Computed values

At the r2SCAN+U level, triclinic nickel metavanadate (at T = 600 K) shows a phonon thermal conductivity of 3.2 W/mK, an isotopically pure κph of 3.2 W/mK, a phonon thermal conductivity κph in grains of size 100 nm of 2.8 W/mK, a lattice component of thermal diffusivity of 0.93 mm²/s, a CV of 3.45 MJ/(m³ K) and an anharmonic linewidth/frequency (heat-capacity-weighted, %) of 3.7.